Computed values

r2SCAN+rVV10//rev-vdW-DF2 predicts that an adlayer of atomic N on Ru/Si-terminated CsCl-type RuSi(110) (surface cell area 0.97 nm²) (remark: not checked against measurements; lies above a mixture of thinner and denser layers in rev-vdW-DF2) has an E_form per adsorbate (mean, 4.1 nm⁻², N2(g) reference) of -0.08 eV.

ωB97X-D3(BJ) predicts that gaseous c-C4F8O (name: octafluorotetrahydrofuran) has a net charge on each F atom from Hirshfeld population analysis of -0.08 e, a least positive Hirshfeld charge at a single C center of 0.14 e, a highest net charge on an individual carbon atom from Hirshfeld population analysis of 0.21 e and an O Hirshfeld charge of -0.15 e.

LDA on r2SCAN geometries predicts that the (112) antiphase boundary in GaN (gallium nitride) [F-43m, #216] (with a lateral rigid-body shift off the ideal structure, averaged over both inequivalent boundaries) (remark: not checked against measurements; the two boundaries charge each other, so it depends on their spacing) has a fault energy per unit area of 3787 mJ/m².

RPBE on rescaled r2SCAN geometries predicts that a freestanding (001) thin film (t = 1.7 nm) of TiSi2 (titanium disilicide) [Fddd, #70] (8-atomic-layer slab with an ordered overlayer of 5.1 N atoms per nm² adsorbed on its upper surface, axes chosen so that a < b < c) (remark: functionals differ widely on its moments) has an electronic density of states D(EF) per atom of the conducting material of 0.520 states/(eV atom).

B2GP-PLYP-D3(BJ)//ωB97X-D3(BJ) gives the electron-induced dipolar dissociation of gaseous LuOCl into Cl⁻ and LuO⁺ (remark: not checked against measurements) an Eth (thermochemical, 0 K) of 7.67 eV.

optB88-vdW//r2SCAN+rVV10 gives the reaction O-H* + MoO2Cl2 → O-MoO2Cl* + HCl at a full inhibitor layer of pyrrole (bound by pyrrole + OH* → C4H4N* + H2O; 2.7 per nm²) on amorphous Al2O3 with 7.2 OH per nm² (1.11 nm² cell) (remark: not checked against measurements; one patch of a glass that a learned potential made; the slab has a lower form) an apparent activation energy relative to the separated reactants of 0.02 eV, a ΔE‡ (from the adsorbed state) of 1.19 eV, a reaction energy with the products still adsorbed, referenced to the separated reactants of -0.37 eV and a reaction energy from the separated reactants to the separated products of -0.04 eV.

r2SCAN + SOC + Boltzmann transport with a constant mean free path predicts that cubic zirconium carbide (after r2SCAN structural relaxation) (remark: the same calculation in r2SCAN missed its lab check; the mean Hall coefficient's sign depends on the scattering that is assumed) has an ordinary low-field Hall coefficient RH at 295 K (negative for electrons) of -7.96 ×10⁻¹⁰ m³/C.

r2SCAN gives Re_Si in beta-silicon nitride (overall spin moment 2 μB when the defect charge is +1, 1 μB when it is 0) (remark: such barriers missed their lab check, and real ones can be far lower) a classical hole trapping barrier from configuration-coordinate potential energy curves, defect charge 0 before capture of 0.53 eV and a Marcus barrier height for hole trapping at the defect with charge 0 of 0.51 eV.